* Rb2Ca2(SO4)3 (space group P213): r²SCAN density 3.00 g/cc
* Pd5PtZn6 (space group Immm): r²SCAN (remark: elastically unstable) density 11.1 g/cc
* ScZrAl2 (space group P4/mmm): r²SCAN density 4.09 g/cc
* PdRuO4 (space group Cmmm): r²SCAN density 7.06 g/cc